r2SCAN predicts that Sn2Ti3HfC2 [P3m1] (remark: metallic, and in good metals electrons carry most of the heat) has a ratio of bulk to shear moduli (K/G) of 1.49, a vl of 5.92 km s⁻¹, a shear-wave speed cs of 3.52 km s⁻¹, an average sound speed v_avg of 3.90 km s⁻¹, a θD of 466 K and a minimum lattice contribution to the thermal conductivity of 1.2 W/m-K. r2SCAN gives RhFe4Cr [F-43m] (remark: metallic, and in good metals electrons carry most of the heat) a ratio of bulk to shear moduli (K/G) of 1.79, a vl of 5.85 km s⁻¹, a shear-wave speed cs of 3.31 km s⁻¹, an average sound speed v_avg of 3.68 km s⁻¹, a θD of 470 K and a minimum lattice contribution to the thermal conductivity of 1.3 W/m-K. r2SCAN+rVV10 gives C17H17FO2 [P-1] a ratio of bulk to shear moduli (K/G) of 1.81, a vl of 4.04 km s⁻¹, a shear-wave speed cs of 2.28 km s⁻¹, an average sound speed v_avg of 2.54 km s⁻¹, a θD of 368 K and a minimum lattice contribution to the thermal conductivity of 1.1 W/m-K. r2SCAN predicts that V7Ti [R-3m] (remark: metallic, and in good metals electrons carry most of the heat) has a ratio of bulk to shear moduli (K/G) of 3.27, a vl of 5.40 km s⁻¹, a shear-wave speed cs of 2.52 km s⁻¹, an average sound speed v_avg of 2.84 km s⁻¹, a θD of 350 K and a minimum lattice contribution to the thermal conductivity of 1.0 W/m-K. r2SCAN gives Pb(N3)Cl [P21/m] a ratio of bulk to shear moduli (K/G) of 2.26, a vl of 3.64 km s⁻¹, a shear-wave speed cs of 1.92 km s⁻¹, an average sound speed v_avg of 2.15 km s⁻¹, a θD of 248 K and a minimum lattice contribution to the thermal conductivity of 0.63 W/m-K. r2SCAN gives HfSe2O6 [P21/c] a ratio of bulk to shear moduli (K/G) of 1.79, a vl of 3.78 km s⁻¹, a shear-wave speed cs of 2.14 km s⁻¹, an average sound speed v_avg of 2.38 km s⁻¹, a θD of 283 K and a minimum lattice contribution to the thermal conductivity of 0.71 W/m-K. r2SCAN predicts that Zn4Cu2Hf [I4/mmm] (remark: metallic, and in good metals electrons carry most of the heat) has a ratio of bulk to shear moduli (K/G) of 2.35, a vl of 4.58 km s⁻¹, a shear-wave speed cs of 2.39 km s⁻¹, an average sound speed v_avg of 2.67 km s⁻¹, a θD of 329 K and a minimum lattice contribution to the thermal conductivity of 0.89 W/m-K. r2SCAN gives Ga2Rh3Mg3B [P-62m] (remark: metallic, and in good metals electrons carry most of the heat) a ratio of bulk to shear moduli (K/G) of 2.21, a vl of 5.45 km s⁻¹, a shear-wave speed cs of 2.89 km s⁻¹, an average sound speed v_avg of 3.23 km s⁻¹, a θD of 398 K and a minimum lattice contribution to the thermal conductivity of 1.1 W/m-K. r2SCAN+rVV10 predicts that La8Sb3PTe4 [R-3m] (remark: metallic, and in good metals electrons carry most of the heat) has a ratio of bulk to shear moduli (K/G) of 1.84, a vl of 4.08 km s⁻¹, a shear-wave speed cs of 2.29 km s⁻¹, an average sound speed v_avg of 2.55 km s⁻¹, a θD of 235 K and a minimum lattice contribution to the thermal conductivity of 0.46 W/m-K. r2SCAN+U gives URb2Br6 [P21/c] a ratio of bulk to shear moduli (K/G) of 2.65, a vl of 1.60 km s⁻¹, a shear-wave speed cs of 0.80 km s⁻¹, an average sound speed v_avg of 0.90 km s⁻¹, a θD of 79 K and a minimum lattice contribution to the thermal conductivity of 0.15 W/m-K. r2SCAN+U gives VHfSr2O6 [C2/m] a ratio of bulk to shear moduli (K/G) of 1.86, a vl of 6.71 km s⁻¹, a shear-wave speed cs of 3.76 km s⁻¹, an average sound speed v_avg of 4.18 km s⁻¹, a θD of 535 K and a minimum lattice contribution to the thermal conductivity of 1.5 W/m-K. r2SCAN predicts that MgCo2IrC [P4/mmm] (remark: metallic, and in good metals electrons carry most of the heat) has a ratio of bulk to shear moduli (K/G) of 1.86, a vl of 5.78 km s⁻¹, a shear-wave speed cs of 3.24 km s⁻¹, an average sound speed v_avg of 3.60 km s⁻¹, a θD of 470 K and a minimum lattice contribution to the thermal conductivity of 1.3 W/m-K.